DFT results

Within r²SCAN, LuV2Al20 [Fd-3m] is found to have a unscreened plasma energy of free electrons of 2.77 eV, a lowest plasmon of 16.48 eV, a plasmonic quality −ε1/ε2 at 633 nm of 0.42, a sunlight absorbed by an opaque piece of 28 %, a daylight through a 10 nm film of 13 % and a mean interband ε2 from 800 to 2500 nm of 92. Mg2Ir2Ge3 [C2/m] was studied in r²SCAN, where its unscreened plasma energy of free electrons equals 4.72 eV, its least unscreened plasma energy over polarisations equals 3.73 eV, its lowest plasmon equals 18.93 eV, its sunlight absorbed by an opaque piece equals 48 %, its daylight through a 10 nm film equals 33 % and its width of hyperbolic range equals 0.00 eV. MgIrAgZn [F-43m] was studied in r²SCAN, where its unscreened plasma energy of free electrons equals 6.65 eV, its lowest plasmon equals 12.52 eV, its plasmonic quality −ε1/ε2 at 633 nm equals 0.69, its sunlight absorbed by an opaque piece equals 30 %, its daylight through a 10 nm film equals 33 % and its mean interband ε2 from 800 to 2500 nm equals 28. Sc2CuAu [P4/mmm] was studied in r²SCAN, where its unscreened plasma energy of free electrons equals 5.20 eV, its least unscreened plasma energy over polarisations equals 5.00 eV, its lowest plasmon equals 12.44 eV, its plasmonic quality −ε1/ε2 at 633 nm equals 0.46, its sunlight absorbed by an opaque piece equals 41 % and its daylight through a 10 nm film equals 56 %. Within r²SCAN, Y3Cu2Al9 [Immm] is found to have a unscreened plasma energy of free electrons of 3.23 eV, a least unscreened plasma energy over polarisations of 2.58 eV, a lowest plasmon of 14.73 eV, a sunlight absorbed by an opaque piece of 39 %, a daylight through a 10 nm film of 16 % and a width of hyperbolic range of 0.00 eV. Within r²SCAN, LuTaB4 [Immm] is found to have a unscreened plasma energy of free electrons of 4.47 eV, a least unscreened plasma energy over polarisations of 4.40 eV, a lowest plasmon of 21.65 eV, a plasmonic quality −ε1/ε2 at 633 nm of 0.04, a sunlight absorbed by an opaque piece of 44 % and a daylight through a 10 nm film of 25 %. Within r²SCAN, ZrIr2Pd [P4/mmm] is found to have a unscreened plasma energy of free electrons of 5.60 eV, a least unscreened plasma energy over polarisations of 5.03 eV, a lowest plasmon of 13.27 eV, a sunlight absorbed by an opaque piece of 41 %, a daylight through a 10 nm film of 18 % and a width of hyperbolic range of 0.00 eV. ZrNbAlC [P63mc] was studied in r²SCAN, where its unscreened plasma energy of free electrons equals 3.66 eV, its least unscreened plasma energy over polarisations equals 3.52 eV, its lowest plasmon equals 18.03 eV, its sunlight absorbed by an opaque piece equals 49 %, its daylight through a 10 nm film equals 27 % and its width of hyperbolic range equals 0.00 eV.